First-principles data

Ga2Ir2LaSr in P-3m1, trigonal, Cu_Ir center, substitution level 1/8
functional: r2SCAN+SOC
remark: doubtful: it includes the strain energy of another functional's geometry
substitution energy: 0.82 eV

Ni3Ti-type Pt3Ti (0001) surface, 11.2 Å slab
functional: DFT (PBEsol)
density of states within about 0.2 eV of the Fermi level: 0.567 states/eV per atom